CdSSeSn (space group Pmm2, #25) by PBE (remark: doubtful) -> mean high-frequency relative permittivity 8.326, zero-frequency electronic refractive index (directional average) 2.886
rock-salt MgS (space group Fm-3m, #225) by PBEsol -> mean high-frequency relative permittivity 5.479 [lab value: electronic permittivity = 5.11 (rock-salt)]
BiClTe (space group P63mc, #186), +0.8% (0001) biaxial strain by PBE+D3(BJ) (remark: doubtful) -> mean high-frequency relative permittivity 9.513, zero-frequency electronic refractive index (directional average) 3.084
wurtzite GaN (space group P63mc), +0.5% uniaxial strain along [11-20] by r2SCAN -> mean high-frequency relative permittivity 5.434, zero-frequency electronic refractive index (directional average) 2.331 [lab value: unstrained GaN (hexagonal, P63mc): electronic permittivity = 5.35 (298 K); unstrained GaN (wurtzite, P63mc): refractive index = 2.3 (at 1550 nm)]
wurtzite ClCu by PBE (remark: doubtful) -> mean high-frequency relative permittivity 5.322, zero-frequency electronic refractive index (directional average) 2.307 [lab value: ClCu (F-43m): refractive index = 1.93 (visible light); ClCu (zincblende, F-43m): electronic permittivity = 3.57]
zinc-blende CGe (space group F-43m, #216), +3% (001) biaxial strain by LDA -> mean high-frequency relative permittivity 8.240, zero-frequency electronic refractive index (directional average) 2.870, double refraction (n_e − n_o) -0.080
InGa3N4 (space group Pm) by PBE (remark: doubtful) -> mean high-frequency relative permittivity 6.889, zero-frequency electronic refractive index (directional average) 2.625
CdS (space group P63mc, #186) by PBEsol (remark: doubtful) -> mean high-frequency relative permittivity 6.342, zero-frequency electronic refractive index (directional average) 2.518 [lab value: CdS (greenockite, P63mc): refractive index = 2.506 (at 589 nm); CdS (hexagonal, P63mc): electronic permittivity = 5.3 (298 K)]